optB86b-vdW predicts that Zr₅Zn (P4/mmm) (remark: doubtful: it includes the strain energy of another functional's geometry) has a formation energy of -0.07 eV/atom. SevenNet-l3i5+D3(BJ) (machine-learned potential) gives Cd₈O₂Se₅S (P1) a formation energy of -0.67 eV/atom. LAK predicts that NbW₄Si₁₀ (I4/mmm) (remark: doubtful: it includes the strain energy of another functional's geometry) has a formation energy of -0.24 eV/atom. SevenNet-l3i5+D3(BJ) (machine-learned potential) predicts that Sc₄HfTiO₁₀ (Amm2) has a formation energy of -3.51 eV/atom. hybrid DFT (HSE06) predicts that Ni3Pd3AgBi (Amm2) (remark: doubtful) has a formation energy of -0.20 eV/atom. r2SCAN+SOC predicts that Ta3Pd (Cmmm) (remark: doubtful: it includes the strain energy of another functional's geometry) has a formation energy of -0.15 eV/atom. DFT-PBEsol gives MgZn2S2Te (Imm2) a formation energy of -0.79 eV/atom. DFT-PBEsol predicts that PdPtGe (P6₃mc) has a formation energy of -0.48 eV/atom. DFT (r2SCAN) predicts that ScPtNiSn (F4̄3m) has a formation energy of -0.74 eV/atom. MS-B86bl predicts that NbMnIrAl (F4̄3m) (remark: doubtful: it includes the strain energy of another functional's geometry) has a formation energy of -0.61 eV/atom. DFT (r2SCAN) predicts that MoCoNiSi₃ (Pm) has a formation energy of -0.26 eV/atom. PET-MAD-S 1.6 (machine-learned potential) gives Ti₃Nb₂ (I4/mmm) a formation energy of 0.10 eV/atom. DFT-PBEsol predicts that Cs₂ZnSi (Cmcm) has a formation energy of -0.02 eV/atom. optB88-vdW gives Ti₂CrCN₂ (Immm) (remark: doubtful: it includes the strain energy of another functional's geometry) a formation energy of -1.39 eV/atom. DFT-PBEsol gives La₃Ni₄Si₂ (C2/m) a formation energy of -0.60 eV/atom. DFT (r2SCAN) gives a 2D form of ordered MoS₀.₆Se₁.₄ (Cm) (1-layer) (remark: doubtful: it includes the strain energy of another functional's geometry) a formation energy of -0.81 eV/atom. PET-MAD-S 1.6 (machine-learned potential) predicts that Sc₄CSe₂S (Cmmm) has a formation energy of -1.66 eV/atom. DFT (r2SCAN) gives Cu₃Si₂ (R3̄m) a formation energy of 0.12 eV/atom. hybrid DFT (HSE06) predicts that Hg₄ZnSe₂Te₃ (R3m) (remark: doubtful: it includes the strain energy of another functional's geometry) has a formation energy of -0.34 eV/atom. In the lab, Ag2CO3 (P21/m) shows a formation enthalpy of -506.14 kJ/mol (298 K). vdW-DF2 gives Ag2CO3 (P21/m) a formation energy of -0.97 eV/atom. r2SCAN-L predicts that ScTa₃Nb₅ (Imm2) (remark: doubtful: it includes the strain energy of another functional's geometry) has a formation energy of 0.08 eV/atom. LAK gives scheelite scandium vanadate (remark: doubtful: it includes the strain energy of another functional's geometry) a formation energy of -3.20 eV/atom. hybrid DFT (HSE06) predicts that Cu₈Al₃ (C2/m) has a formation energy of -0.20 eV/atom. MS1 gives La₅PSe₄ (I4/mmm) (remark: doubtful: it includes the strain energy of another functional's geometry) a formation energy of -2.01 eV/atom. hybrid DFT (HSE06) gives Ti5Ru3 (P4/mmm) (remark: doubtful: it includes the strain energy of another functional's geometry) a formation energy of -0.75 eV/atom. In the lab, CoSe2 (phase not stated) shows a formation enthalpy of -105.5 kJ/mol, or -0.36448 eV/atom (298 K). DFT (LDA) predicts that cobalt diselenide (Fd3̄m) (remark: doubtful: it includes the strain energy of another functional's geometry) has a formation energy of -0.33 eV/atom. SOGGA predicts that Sr₂ZnSb₂ (Cmc2₁) has a formation energy of -0.78 eV/atom. DFT-PBEsol predicts that Sc₅Co₄Sn (P4/mmm) has a formation energy of -0.41 eV/atom. r2SCAN+rVV10 predicts that CoAu₂CuSn₄ (P3m1) (remark: doubtful: it includes the strain energy of another functional's geometry) has a formation energy of -0.06 eV/atom. hybrid DFT (HSE06) gives BaAl₂Ti₂O₈ (P3̄) a formation energy of -3.20 eV/atom. DFT (r2SCAN) predicts that Nb₃MoN₄ (Amm2) has a formation energy of -1.16 eV/atom. PET-OMAD-S (machine-learned potential) predicts that LaY₅SbAs₅ (P1) has a formation energy of -1.47 eV/atom.